Simulation summary

Formula & Symmetry & System & Functional & Volume [Å³ per atom] \\
\hline
Zn4SSe2Te & P3m1 & +1.6% biaxial strain in the (0001) plane & PBEsol+D3(BJ) & 22.6 \\
Ni$_5$AuSn$_2$ & No. 38 & - & DFT (PBE) & 14.3 \\
TiSnO$_4$ & No. 65 & - & SevenNet-0+D3(BJ) (machine-learned potential) & 11.5 \\
HgZnS$_2$ & No. 156 & P = 3 GPa & MACE-MPA-0 (machine-learned potential) & 22.3 \\